Calculated properties

Ca3GeSe3S in Pmn21 by r²SCAN+rVV10 → shear modulus 36 GPa, Young's modulus 87 GPa
PdHf$_{11}$O$_{24}$ in P1, #1 by r²SCAN → shear modulus 101 GPa, Young's modulus 263 GPa
CaMgNiH$_4$ in P2$_1$3, #198 by r²SCAN → shear modulus 33 GPa, Young's modulus 81 GPa
NaPt$_4$Si$_3$ in P4/mmm, #123 by r²SCAN → shear modulus 52 GPa, Young's modulus 140 GPa
LiSr$_2$SiCl in P6$_3$/mmc, #194 by r²SCAN+rVV10 → shear modulus 24 GPa, Young's modulus 58 GPa
KRaZrSbO$_6$ in P4/nmm, #129 by r²SCAN → shear modulus 102 GPa, Young's modulus 252 GPa
gamma-In2Se3 in P61 by r²SCAN+rVV10 → shear modulus 14 GPa, Young's modulus 35 GPa
Zr$_3$Nb$_8$C$_7$ in P$\bar{3}$m1, #164 by r²SCAN → shear modulus 132 GPa, Young's modulus 331 GPa
ZnAlON in R32, #155 by r²SCAN → shear modulus 56 GPa, Young's modulus 149 GPa
W$_2$AlB$_4$ in Immm, #71 by r²SCAN → shear modulus 165 GPa, Young's modulus 418 GPa
α-Mg2V2O7 in P21/c by r²SCAN → shear modulus 57 GPa, Young's modulus 143 GPa
Sr$_4$Pb$_4$FeAl$_3$V$_4$O$_{24}$ in P$\bar{4}$3m, #215 by r²SCAN → shear modulus 93 GPa, Young's modulus 238 GPa